compound  system  method  remark  result
near-interface regular Ga–O bond, a-Al2O3 on a-In3GaZn2O8  0.4 Å into the amorphous Al2O3 from interface 1, total charge 0, reaction: Ga-O + H2 → Ga-H + H-O  DFT-HSE06  one path at one site in one model; not checked against measurements  energy barrier from the initial state to the transition state 1.40 eV; activation energy for the reverse reaction, Ea,r 0.25 eV; energy of the final state relative to the initial state 1.14 eV
regular Ge–Ge bond near the Ge(001)/GeO2 interface  1.1 Å into the Ge from interface 1, total charge 0, reaction: Ge-Ge + H2 → Ge-H + H-Ge  r2SCAN+rVV10  one path at one site in one model; the reactants have a lower arrangement; not checked against measurements  energy barrier from the initial state to the transition state 2.11 eV; energy of the final state relative to the initial state 0.63 eV
SiO2 on strained Si0.75Ge0.25(001), lattice-matched in-plane to Si  Si dangling bond (backed by two Si and one Ge, a model of the Pb1 centre) near the interface, 1.0 Å into the Si0.75Ge0.25 from interface 1, total charge -1, reaction: Si-H + H in a bond of the channel → bare Si + H2  HISS  one path at one site in one model; the bonds that change differ from those named; the reactants have a lower arrangement; the same calculation in HSE06 missed its lab check  energy barrier from the initial state to the transition state 1.45 eV
intact Zn–O bond close to the interface between amorphous SiO2 and the amorphous InGaZnO4 beneath it (model 2)  0.1 Å into the amorphous SiO2 from interface 1, total charge 0, reaction: Zn-O + H2O → Zn-OH + H-O  r2SCAN+rVV10  one path at one site in one model; the start is hardly a minimum; not checked against measurements  energy barrier from the initial state to the transition state 0.04 eV; energy of the final state relative to the initial state -0.63 eV
Si dangling bond with two Si and one O back bonds near the interface of Si(001) with a HfO2/SiO2 stack  0.5 Å into the Si from interface 4, the lower (001) face of Si against SiO2, total charge -1, reaction: Si-H + H in a bond of the channel → bare Si + H2  DFT-HSE06  one path at one site in one model; the bonds that change differ from those named; this method missed its lab check  energy barrier from the initial state to the transition state 1.52 eV
an O vacancy near the interface of amorphous HfO2 on amorphous InGaZnO4  1.1 Å into the amorphous HfO2 from interface 1, total charge +1, reaction: H in the O vacancy → the vacancy + H on a nearby anion  DFT-HSE06  one path at one site in one model; an end point may not be fully relaxed; may include a change elsewhere in the stack; not checked against measurements  energy barrier from the initial state to the transition state 2.67 eV
oxygen vacancy near the a-Al2O3/a-InGa3Zn2O8 interface  1.2 Å into the amorphous Al2O3 from interface 1, total charge +1, reaction: H in the O vacancy → the vacancy + H on a nearby anion  HISS  one path at one site in one model; not checked against measurements  energy barrier from the initial state to the transition state 1.45 eV; activation energy for the reverse reaction, Ea,r 1.31 eV; energy of the final state relative to the initial state 0.14 eV
SiO2 on Si(001)  Si dangling bond (backed by three Si, a model of the Pb1 centre) near the interface, 0.6 Å into the Si from interface 2, total charge 0, reaction: Si-H + H′2 → Si-H′ + HH′  DFT-r2SCAN  one path at one site in one model; the same calculation in HSE06 missed its lab check  energy barrier from the initial state to the transition state 2.51 eV; activation energy for the reverse reaction, Ea,r 2.70 eV; energy of the final state relative to the initial state -0.19 eV
near-interface Si dangling bond with two C and one N back-bonds at nitrided SiO2 on 4H-SiC(11-20)  0.6 Å into the 4H-SiC from interface 2, total charge 0, reaction: Si• + H2O → Si-OH + H  RPBE  one path at one site in one model; the bonds that change differ from those named; an end point may not be fully relaxed; the reactants have a lower arrangement; not checked against measurements  energy barrier from the initial state to the transition state 0.80 eV; energy of the final state relative to the initial state 0.33 eV
O vacancy near the interface of monoclinic-phase HfO2(001) on an amorphous SiO2 layer  1.5 Å into the monoclinic HfO2 from interface 1, total charge 0, reaction: the O vacancy + H2 → 2 H on its cations  DFT-HSE06  one path at one site in one model; the H2 is bound to the site; the start is hardly a minimum; not checked against measurements  energy barrier from the initial state to the transition state 0.01 eV; energy of the final state relative to the initial state -1.37 eV
Si dangling bond with two Ge back bonds and one Si back bond near the interface between a HfO2/SiO2 stack and Si0.75Ge0.25(001) strained to the Si lattice constant  0.6 Å into the Si0.75Ge0.25 from interface 4, the lower (001) face of Si0.75Ge0.25 against SiO2, total charge 0, reaction: Si-H → bare Si + H in a nearby bond  HISS  one path at one site in one model; the same calculation in HSE06 missed its lab check  energy barrier from the initial state to the transition state 2.85 eV; activation energy for the reverse reaction, Ea,r 0.93 eV; energy of the final state relative to the initial state 1.92 eV
near-interface V_N, Si3N4 on the polar faces of GaN  1.4 Å into the amorphous Si3N4 from interface 2, the N face, (000-1), of GaN against Si3N4, total charge +2, reaction: H in the N vacancy → the vacancy + H on a nearby anion  HISS  one path at one site in one model; not checked against measurements  energy barrier from the initial state to the transition state 1.34 eV; activation energy for the reverse reaction, Ea,r 2.95 eV; energy of the final state relative to the initial state -1.60 eV
a regular Si-Si bond near the interface of Si4O5N2 on Si(001)  0.1 Å into the amorphous Si4O5N2 from interface 2, total charge 0, reaction: Si-Si + HF → Si-F + H-Si  HISS  one path at one site in one model; the reactants have a lower arrangement; not checked against measurements  energy barrier from the initial state to the transition state 1.66 eV; energy of the final state relative to the initial state 0.36 eV
an O vacancy near the interface of Al2SiO5 on GaN(0001)  5.0 Å into the amorphous Al2SiO5 from interface 1, the Ga face, (0001), of GaN against Al2SiO5, total charge +1, reaction: H in the O vacancy → the vacancy + H on a nearby anion  HISS  one path at one site in one model; not checked against measurements  energy barrier from the initial state to the transition state 2.65 eV
dangling bond on a Ga atom back-bonded to two As and one O, near the interface between Al2O3 and GaAs(001) terminated by Ga  0.5 Å into the GaAs from interface 2, the lower cation-terminated (001) face of GaAs against Al2O3, total charge 0, reaction: Ga• + H2 → Ga-H + H  DFT-r2SCAN  one path at one site in one model; the released atom ends up bonded, not free; not checked against measurements  energy barrier from the initial state to the transition state 0.58 eV; activation energy for the reverse reaction, Ea,r 0.50 eV; energy of the final state relative to the initial state 0.08 eV
threefold-coordinated Ga atom with one dangling bond and three N neighbours, near the interface between SiO2 and the polar faces of GaN  0.7 Å into the GaN from interface 1, the Ga face, (0001), of GaN against SiO2, total charge 0, reaction: among the atoms of Ga• + HCl, a step that breaks O-H and forms Ga-Cl  RPBE  one path at one site in one model; a more direct path may be much lower; a doubtful saddle; no saddle lies above both ends; not checked against measurements  energy barrier from the initial state to the transition state 1.04 eV
near-interface regular Hf–O bond, a-HfO2 on a-InGaZn4O7  1.7 Å into the amorphous HfO2 from interface 2, total charge 0, reaction: Hf-O + H2 → Hf-H + H-O  r2SCAN+rVV10  one path at one site in one model; not checked against measurements  energy barrier from the initial state to the transition state 0.31 eV; activation energy for the reverse reaction, Ea,r 0.57 eV; energy of the final state relative to the initial state -0.26 eV
threefold-coordinated Ga atom with one dangling bond and three N neighbours, near the interface between SiO2 and the polar faces of Al0.25Ga0.75N  0.6 Å into the Al0.25Ga0.75N from interface 1, the metal face, (0001), of Al0.25Ga0.75N against SiO2, total charge 0, reaction: among the atoms of Ga• + HF, a step that breaks O-H and forms O-H  HISS  one path at one site in one model; a more direct path may be much lower; the reactants have a lower arrangement; not checked against measurements  energy barrier from the initial state to the transition state 1.35 eV
near-interfacial oxygen vacancy in the Al2O3/Ge(001) system  0.4 Å into the amorphous Al2O3 from interface 1, the upper (001) face of Ge against Al2O3, total charge 0, reaction: among the atoms of the O vacancy + H2, a step that breaks Ge-H, Ge-H and Al-O and forms Ge-H, Ge-H, Ge-O, O-Al, Al-O and Al-H  DFT-HSE06  one path at one site in one model; a more direct path may be much lower; not checked against measurements  energy barrier from the initial state to the transition state 1.33 eV; activation energy for the reverse reaction, Ea,r 0.77 eV
regular Si-O bond near the interface of orthorhombic Hf0.5Zr0.5O2(100) on amorphous SiO2  0.6 Å into the amorphous SiO2 from interface 1, total charge 0, reaction: among the atoms of Si-O + HF, a step that breaks Hf-O, Hf-O, Si-O, Si-F and O-H and forms Hf-O, Hf-O, Si-F, Si-O and O-H  DFT-HSE06  one path at one site in one model; a more direct path may be much lower; may include a change elsewhere in the stack; more than one step, with one saddle converged; not checked against measurements  energy barrier from the initial state to the transition state 2.12 eV; activation energy for the reverse reaction, Ea,r 0.18 eV
near-interface regular Zn–O bond, a-Al2O3 on a-InGaZn4O7  0.2 Å into the amorphous Al2O3 from interface 1, total charge 0, reaction: Zn-O + H2 → Zn-H + H-O  DFT-HSE06  one path at one site in one model; not checked against measurements  energy barrier from the initial state to the transition state 1.58 eV; activation energy for the reverse reaction, Ea,r 0.34 eV; energy of the final state relative to the initial state 1.24 eV
near-interface regular Al–O bond, a-Al2O3 on a-SiO2  0.6 Å into the amorphous Al2O3 from interface 1, total charge 0, reaction: Al-O + H2O → Al-OH + H-O  HISS  one path at one site in one model; the bonds that change differ from those named; an end point may not be fully relaxed; more than one step, with one saddle converged; not checked against measurements  energy barrier from the initial state to the transition state 1.23 eV
oxygen vacancy near the a-Al2O3/a-InGaZnO4 interface  2.4 Å into the amorphous InGaZnO4 from interface 1, total charge 0, reaction: the O vacancy + H2 → 2 H on its cations  HISS  one path at one site in one model; the reactants have a lower arrangement; not checked against measurements  energy barrier from the initial state to the transition state 0.08 eV; energy of the final state relative to the initial state -1.62 eV
SiO2 on strained Si0.5Ge0.5(001), lattice-matched in-plane to Si  Si dangling bond (backed by two Si and one Ge, a model of the Pb1 centre) near the interface, 1.0 Å into the Si0.5Ge0.5 from interface 1, total charge 0, reaction: Si-H → bare Si + H in a nearby bond  DFT-r2SCAN  one path at one site in one model; the same calculation in HSE06 missed its lab check  energy barrier from the initial state to the transition state 2.57 eV; activation energy for the reverse reaction, Ea,r 0.65 eV; energy of the final state relative to the initial state 1.92 eV